{"compound": "ordered Rb0.5Li0.5Br", "space_group": "Immm, No. 71", "system": "(1 0 0) surface, 8.5 Å thin film", "method": "r2SCAN meta-GGA", "IP [eV]": 6.3}
{"compound": "Ag2Zn2TeO6", "space_group": "C2/m", "method": "MACE-MPA-0 (machine-learned potential)", "bulk modulus B [GPa]": 67}
{"compound": "LaTiAlGe2", "space_group": "I-4m2, No. 119", "system": "neutral Vac_Ti, calculated in a cell of 25 atoms", "method": "GGA-PBEsol", "electronic density of states near the Fermi level (within about 0.4 eV) [states/eV per atom]": 0.656}
{"compound": "Sc6IrTe2", "space_group": "P31m, No. 157", "system": "Co_Ir, 1 of 6 replaced", "method": "GGA-PBEsol", "substitution energy E_sub [eV]": 1.4}
{"compound": "CrB-type ZrSi", "system": "(1 0 0) surface, 9.3 Å thin film", "method": "HISS", "work function Φ [eV]": 4.0}
{"compound": "Pb4Sn3S5Se2", "space_group": "Cm, No. 8", "system": "neutral Pb_Sn (site 1 of 3), calculated in a cell of 42 atoms", "method": "r2SCAN meta-GGA", "mean outward NN displacement Δr around the defect [angstrom]": 0.055, "maximum host-atom displacement Δr_max [angstrom]": 0.114}
{"compound": "YHOSe", "space_group": "P2_1/m, No. 11", "system": "(1 0 0) surface, 10.3 Å thin film", "method": "HISS", "conduction band minimum below the vacuum level [eV]": 2.5}
{"compound": "Ta4MoS10", "space_group": "R3m", "system": "V substituting for Ta (site 4 of 4), 8.33% V", "method": "HSE06+D3(BJ)", "largest atomic spin magnetic moment [Bohr magnetons]": 1.732}
{"compound": "Ba2PdGe", "space_group": "R3m, No. 160", "system": "(11-20) surface, 9.0 Å thin film", "method": "r2SCAN+SOC", "electronic density of states near the Fermi level (within about 0.2 eV) [states/eV per atom]": 0.783}
{"compound": "CsRbK2Sr4Bi4", "space_group": "I4mm, No. 107", "method": "r2SCAN meta-GGA", "effective mass of electrons [m₀]": 0.19}
{"compound": "Pt2Ni3Al5", "space_group": "P4/mmm", "system": "neutral Ni vacancy (14-fold site), 40-atom cell", "method": "r2SCAN meta-GGA", "electronic density of states near the Fermi level (within about 0.4 eV) [states/eV per atom]": 0.376}
{"compound": "Ta2VO6", "space_group": "P4_2/mnm, No. 136", "experiment": "a = 4.758, c = 9.159 Å (trirutile)", "method": "r2SCAN meta-GGA", "remark": "not the ground state", "cell parameter a [angstrom]": 4.779, "lattice parameter c [angstrom]": 9.124}
{"compound": "L12 Pd3Sn", "space_group": "Pm-3m", "system": "Mn substituting for Pd, 1 in 24", "method": "r2SCAN+rVV10", "remark": "doubtful: the moment doesn't fit the electron count, so bands are partly filled on this k-mesh", "calculated gap between the highest occupied and lowest unoccupied levels [eV]": 0.000}
{"compound": "TaSnS2Se2", "space_group": "P-3m1", "system": "neutral Ta vacancy, 24-atom cell", "method": "TM", "electronic density of states near the Fermi level (within about 0.4 eV) [states/eV per atom]": 0.280}
{"compound": "SrFe2ZrO6", "space_group": "Pmn2_1, No. 31", "system": "(0 1 0) surface, 11.0 Å thin film", "method": "r2SCAN meta-GGA", "remark": "not the ground state; doubtful", "work function Φ [eV]": 3.9}
{"compound": "Nb3In", "space_group": "P4/mmm, No. 123", "method": "HSE12s", "electronic density of states near the Fermi level (within about 0.2 eV) [states/eV per atom]": 0.505}